Cr₄NiGaC₂ (#187) by RPA@r²SCAN => formation energy -0.05 eV/atom
Au₄SnGeSb₂ (#74), Imma-ordered, unlike-pair fraction 62% by DFT (r2SCAN) => formation energy 0.02 eV/atom
C20H14N2O2 (P-1) by SOGGA11 (remark: doubtful: it includes the strain energy of another functional's geometry) => formation energy -0.03 eV/atom
YAg3Al2 (Cmmm) by PET-OMat-S (machine-learned potential) => formation energy -0.32 eV/atom
SrPt₂PbGe (#129) by hybrid DFT (HSE06) (remark: doubtful: it includes the strain energy of another functional's geometry) => formation energy -0.77 eV/atom
ZnGa₂SnO₆ (#146) by hybrid DFT (HSE06) => formation energy -1.77 eV/atom
SnMo₃S₂Se₆ (#156) by r²SCAN+rVV10 => formation energy -0.57 eV/atom
Zr₂PdAu₃Al₂ (#156) by DFT (r2SCAN) => formation energy -0.69 eV/atom
ScCu₂O₄ (#88) by hybrid DFT (HSE06) => formation energy -1.61 eV/atom
Ga₅N₃As₂ (#8) by DFT (r2SCAN) => formation energy -0.33 eV/atom
Ni₃As₂O₈ (#2) by hybrid DFT (HSE06) (remark: doubtful: the run may have ended in a false, metastable or unconverged electronic or spin state) => formation energy -1.36 eV/atom [measured: Ni3As2O8 (phase not stated): formation enthalpy = -1849.3 kJ/mol (298.15 K)]
Cd₆S₄SeTe (#8) by r²SCAN+rVV10 (remark: doubtful: it includes the strain energy of another functional's geometry) => formation energy -0.74 eV/atom
RhCo₃Ag₃Pt (#115) by MACE-MPA-0 (machine-learned potential) => formation energy 0.28 eV/atom
TaNbCo₃Al₃ (#99) by MACE-MPA-0 (machine-learned potential) => formation energy -0.27 eV/atom
SrPdFeAl₅ (#44) by DFT (LDA) (remark: doubtful: it includes the strain energy of another functional's geometry) => formation energy -0.45 eV/atom
NiAg₂Mn₂O₆ (#146) by hybrid DFT (HSE06) (remark: doubtful: it includes the strain energy of another functional's geometry) => formation energy -1.20 eV/atom
BaNbP₂ (#166) by DFT (r2SCAN) => formation energy -0.94 eV/atom
Zr₄Cr₂IrRh (#123) by DFT (PBEsol) => formation energy -0.35 eV/atom
Pb₂CdS₂Se (#44) by MACE-MPA-0 (machine-learned potential) => formation energy -0.52 eV/atom
RbBaTeF (#129) by PET-MAD-S 1.6+D3(BJ) (machine-learned potential) => formation energy -2.48 eV/atom
ZrSi5N8 (F-43m) by SevenNet-0+D3(BJ) (machine-learned potential) => formation energy -1.05 eV/atom
ZnLa₂C₂ (#139) by DFT (r2SCAN) => formation energy -0.18 eV/atom
In₂HfC (#194) by DFT (r2SCAN) => formation energy 0.69 eV/atom
Ni₅Cu₄Ge₂Sb (#156) by OFR2 (remark: doubtful: it includes the strain energy of another functional's geometry) => formation energy -0.04 eV/atom